DFT results

4H-SiC (P63mc), Cu on Si's site, 4H polytype, hexagonal (h) Si site, neutral, 3 unpaired electrons, 1e20 defects/cm³ | PBEsol (partly with r²SCAN force constants) + T-matrix and Boltzmann transport (remark: the same calculation in r2SCAN missed its lab check; leaves out scattering by the defect's spin or reorientation; from a small supercell, whose images affect the defect strongly) | average phonon-defect scattering rate at 2 THz due to force-constant changes only 0.14 ns⁻¹ | average phonon-defect scattering rate at 3 THz due to force-constant changes only 0.71 ns⁻¹ | average phonon-defect scattering rate at 4 THz due to force-constant changes only 2.4 ns⁻¹ | average phonon-defect scattering rate at 6 THz due to force-constant changes only 26 ns⁻¹ | average phonon-defect scattering rate at 8 THz due to force-constant changes only 120 ns⁻¹ | average phonon-defect scattering rate at 12 THz due to force-constant changes only 89 ns⁻¹
beta-Ga2O3 (C2/m), Co on Ga's site, octahedral Ga site, neutral, 1e20 defects/cm³ | r²SCAN + T-matrix and Boltzmann transport (remark: this method missed its lab check) | average phonon-defect scattering rate at 1.5 THz due to force-constant changes only 0.29 ns⁻¹ | average phonon-defect scattering rate at 2 THz due to force-constant changes only 1.0 ns⁻¹ | average phonon-defect scattering rate at 3 THz due to force-constant changes only 4.1 ns⁻¹ | average phonon-defect scattering rate at 4 THz due to force-constant changes only 20 ns⁻¹ | average phonon-defect scattering rate at 6 THz due to force-constant changes only 43 ns⁻¹
zinc blende GeSi (F-43m), N on the Ge site, ordered structural model, 1×10²⁰ neutral defects per cm³, each with 1 unpaired electron, nitrogen displaced from the site on relaxation | PBEsol (partly with r²SCAN force constants) + T-matrix and Boltzmann transport (remark: the same calculation in r2SCAN missed its lab check; leaves out scattering by the defect's spin or reorientation; from a small supercell, whose images affect the defect strongly; the real, disordered material conducts heat much less well) | average phonon-defect scattering rate at 0.5 THz due to force-constant changes only 0.049 ns⁻¹ | average phonon-defect scattering rate at 1 THz due to force-constant changes only 0.96 ns⁻¹ | average phonon-defect scattering rate at 1.5 THz due to force-constant changes only 8.2 ns⁻¹ | average phonon-defect scattering rate at 2 THz due to force-constant changes only 69 ns⁻¹ | average phonon-defect scattering rate at 3 THz due to force-constant changes only 91 ns⁻¹ | average phonon-defect scattering rate at 4 THz due to force-constant changes only 83 ns⁻¹
alpha-Al2O3 (R-3c), As on O's site, charge +5, As relaxed off the site, like an interstitial beside a vacancy, no free-carrier scattering, 1e20 defects/cm³ | HSE06 (partly with r²SCAN force constants) + T-matrix and Boltzmann transport (remark: the same calculation in r2SCAN missed its lab check on dopants that give free carriers; the defect's scattering is probably a little low; rough, as an atom is too loosely held to be harmonic) | average phonon-defect scattering rate at 2 THz due to force-constant changes only 10 ns⁻¹ | average phonon-defect scattering rate at 3 THz due to force-constant changes only 100 ns⁻¹ | average phonon-defect scattering rate at 4 THz due to force-constant changes only 180 ns⁻¹ | average phonon-defect scattering rate at 6 THz due to force-constant changes only 380 ns⁻¹ | average phonon-defect scattering rate at 8 THz due to force-constant changes only 340 ns⁻¹ | average phonon-defect scattering rate at 12 THz due to force-constant changes only 320 ns⁻¹